Simulation summary

PET-OMat-S (machine-learned potential) predicts that InAlAs2 (P4/mmm, No. 123) has a GH of 29.20 GPa, a Hill-averaged Young's modulus of 76.92 GPa, a second-order elastic constant C11 of 106.5 GPa, a second-order elastic constant C12 of 69.15 GPa, a second-order elastic constant C13 of 34.10 GPa and a second-order elastic constant C33 of 142.5 GPa.
DFT-r2SCAN predicts that MgAl3B8 (Pmmm) (+3.6% biaxial strain in the (001) plane) has a volume of 9.2 Å³ per atom.
When CdSe (F-43m) is measured, the Young's modulus is 53 GPa (film, on GaSb (211)B substrate, nanoindentation). When CdSe (P63mc) is measured, the shear modulus is 15.3 GPa. PBE+D3(BJ) gives zincblende CdSe (F-43m, No. 216) a GH of 14.14 GPa, a Hill-averaged Young's modulus of 38.83 GPa, a second-order elastic constant C11 of 61.15 GPa, a second-order elastic constant C12 of 45.62 GPa and a second-order elastic constant C44 of 21.12 GPa.
DFT-r2SCAN predicts that Pt3NiAl4 (R3, No. 146) has a volume of 14.0 Å³ per atom.
DFT-PBEsol predicts that Si3GeO8 (R-3, No. 148) (biaxial ε∥ = +3%, (0001) plane) has a harmonic average of the effective mass of holes over crystal directions of 1.326 m₀, a strain energy of 18.77 meV/atom and a mean in-plane stress (negative in compression) of 11.86 GPa.
DFT-PBEsol gives MgCd2ZnS4 (P3m1, No. 156) (-3.6% strain along [11-20], no Poisson relaxation) (remark: without LO-TO splitting) a highest-frequency Γ mode without LO–TO splitting of 393 cm^-1.
When GaAs0.5Sb0.5 (alloy, F-43m) is measured, the band gap is 0.81 eV. PBEsol+D3(BJ) predicts that CuAu-ordered Ga2AsSb (P-4m2) (remark: doubtful: so small a gap may close between the k-points) has a calculated energy gap of 0.02 eV.
DFT-PBE predicts that ScTaO4 (Cmc21) (remark: doubtful: it includes the strain energy of another functional's geometry) has an E_form of -3.05 eV per atom.